Crystal  Space group  System  Functional  Remark  Result
Li₂BaO₂  No. 164  -  MACE-MPA-0 (machine-learned potential)  -  single-crystal elastic constant C44 39.70 GPa; Poisson's ratio (Hill) 0.303; vL (polycrystal) 4.851 km/s; transverse elastic wave velocity in the polycrystal 2.580 km/s; Debye temperature from elastic constants 355.3 K
HfZrIn  No. 129  -  r2SCAN  without LO-TO splitting  maximum zone-center phonon frequency (no LO-TO splitting) 179 cm^-1
RuRh₂Pt  No. 139  -  PBEsol  -  B0 309 GPa
W₂CuPt  No. 47  -  r2SCAN  -  cell volume per atom 14.6 Å^3/atom
TiV₂CN₂  No. 107  -  TM  -  E_f -1.15 eV/atom
MgYAlSi₂  No. 156  -  PBEsol  -  lowest optical phonon frequency at Γ (imaginary shown as negative) 159.4 cm^-1
scheelite-type CaMoO4  I41/a  -0.5% biaxial strain in the (110) plane  PBEsol  -  ΔE vs. the undeformed cell 0.264 meV per atom; mean biaxial stress (tension positive) -0.660 GPa
Ra₂PdO₃  No. 71  -  GAM  -  cell volume per atom 20.1 Å^3/atom
InGaAl₄N₃P₃  No. 8  uniaxial [100] strain of -3%  HSE06  -  cell volume per atom 15.5 Å^3/atom
Ca₄PNBr₂  No. 10  -  PET-OMAD-S (machine-learned potential)  without LO-TO splitting  maximum zone-center phonon frequency (no LO-TO splitting) 365 cm^-1
CsNa4Cl5  Immm  -  PBEsol  without LO-TO splitting  maximum zone-center phonon frequency (no LO-TO splitting) 224 cm^-1
KNa₂As  No. 160  -  PBEsol  -  cell volume per atom 31.4 Å^3/atom
Ni₃Ag₃Sn₂  No. 187  -  r2SCAN  -  cell volume per atom 15.6 Å^3/atom
Fe₇Mn  No. 229  -  SevenNet-0 (machine-learned potential)  -  shear modulus (VRH average) 56.38 GPa; isotropic Young's modulus in the Voigt–Reuss–Hill (VRH) scheme 144.0 GPa; single-crystal elastic constant C11 122.9 GPa; single-crystal elastic constant C12 99.83 GPa; single-crystal elastic constant C44 137.6 GPa; Poisson's ratio (Hill) 0.277
In2S  C2/m  -  HSE06  -  N(E) within ~0.2 eV of EF 0.163 states/eV per atom
Sr₂ScSbO₆  No. 12  -  r2SCAN  -  CBM effective mass 0.60 m_e
La₃Ga₂  No. 139  (001)-plane biaxial strain: +3%, cell clamped out of plane  PBEsol  -  N(E) within ~0.2 eV of EF 1.210 states/eV per atom; ΔE vs. the undeformed cell 14.54 meV per atom; mean biaxial stress (tension positive) 2.692 GPa
InAlSe₂Te  No. 8  -1.6% (001) biaxial strain  TM  -  N(E) within ~0.2 eV of EF 0.096 states/eV per atom
Fe₃As₂  No. 164  -  rMS-RPBEl  -  cell volume per atom 13.2 Å^3/atom
AgCuGa₂Te₂S₂  No. 5  -  HSE06  -  calculated VBM–CBM gap 1.05 eV
Ba2CrNbSO5  I4mm  -  OFR2  not the ground state  net spin moment 0.30 μ_B/atom
B4PAsSb2  Amm2  -  PET-OMAD-S (machine-learned potential)  -  B0 121 GPa
ordered Hf₀.₅Ti₁.₅Ge  No. 42  -  PET-OMat-S (machine-learned potential)  -  transverse elastic wave velocity in the polycrystal 3.328 km/s; Debye temperature from elastic constants 425.1 K
Cs₄OCl₂  No. 139  -  HSE06  -  calculated Eg (direct) 1.673 eV
Rh3Co  Pm-3m  -  RPA@PBEsol  doubtful: it includes the strain energy of another functional's geometry  E_f 0.01 eV/atom
Zr2RuIn  P4/mmm  on the lattice of Zr2FeIn  PBEsol  -  N(E) within ~0.2 eV of EF 0.795 states/eV per atom
I₄BrCl  No. 1  -  r2SCAN  doubtful: it includes the strain energy of another functional's geometry  energy of mixing ΔE_mix (reference states: I₂Br and I₂Cl, both in space group P1) 1.258 meV per atom
ordered K₁.₅Rb₀.₅Sn₀.₅Ge₀.₅As₂  No. 1  -  MACE-MPA-0 (machine-learned potential)  -  B0 22 GPa
WRh₃  No. 194  -  PBEsol  -  E_f -0.30 eV/atom
ordered Al₀.₅Ga₀.₅P₀.₇₅As₀.₂₅  No. 42  -  r2SCAN  -  maximum phonon frequency at Γ (simulation cell) 436.4 cm^-1
CaLa₂SnO₆  No. 146  -  r2SCAN  -  static dielectric constant κ 24.9
ordered Mg₀.₂₅Cd₀.₇₅Se  No. 215  -  PBEsol  -  cell volume per atom 27.6 Å^3/atom